{"formula": "*CCHCHO → *CCHCO + *H over Ru(0001)", "xc": "optB88-vdW//rev-vdW-DF2", "remark": "the same calculation in rev-vdW-DF2 missed its lab check", "activation barrier from the adsorbed reactant [eV]": 0.50}
{"formula": "dissociation of adsorbed SiCl₂I₂ into adsorbed SiClI₂ and Cl on Si/Ti-terminated C54 TiSi₂(131) (a < b < c setting)", "xc": "optB88-vdW//rev-vdW-DF2", "remark": "the same calculation in rev-vdW-DF2 missed its lab check; an adsorbate has partly split; it probably has a faster way to split", "activation barrier from the adsorbed reactant [eV]": 0.01}
{"formula": "surface step Co(CH₂CHCH₂)(ads) → Co(ads) + CH₂CHCH₂(ads) on CoAl(110) with mixed Al/Co termination", "xc": "RPBE//rev-vdW-DF2", "remark": "the program warned about an electronic state; the saddle has no imaginary mode on a rigid slab", "activation barrier from the adsorbed reactant [eV]": 0.98}
{"formula": "reaction AlCpCl* → AlCl* + (Cp)* on Al-terminated Al3Ta(110)", "xc": "RPBE//rev-vdW-DF2", "activation barrier from the adsorbed reactant [eV]": 0.72}
{"formula": "surface reaction Cu(cyclo[CH₂CH₂CHCHCH₂CHCHCH])_ads → Cu_ads + cyclo[CH₂CH₂CHCHCH₂CHCHCH]_ads on Cu(111)", "xc": "r²SCAN+rVV10//rev-vdW-DF2", "remark": "the same calculation in rev-vdW-DF2 missed its lab check; DFT didn't follow the whole path", "activation barrier from the adsorbed reactant [eV]": 0.58}
{"formula": "the reaction iPr-dad* → 2 CH3CH(CH3)NCH* on Si-terminated CoSi2(111)", "case": "iPr-dad: 1,4-diisopropyl-1,4-diazabutadiene", "xc": "RPBE//rev-vdW-DF2", "activation barrier from the adsorbed reactant [eV]": 0.78, "energy of the transition state relative to the gas-phase reactant [eV]": 0.52}
{"formula": "CHNH(ads) → CH(ads) + NH(ads) on NiSi(010) (Ni–Si termination, axis order b < a < c)", "xc": "RPBE//rev-vdW-DF2", "activation barrier from the adsorbed reactant [eV]": 1.36}
{"formula": "*CH₃CH₂CH₂C → *CH₃CH₂CHC + *H over Rh(111)", "xc": "r²SCAN+rVV10//rev-vdW-DF2", "remark": "the same calculation in rev-vdW-DF2 missed its lab check; the slab's lower magnetic state isn't used", "activation barrier from the adsorbed reactant [eV]": 0.68}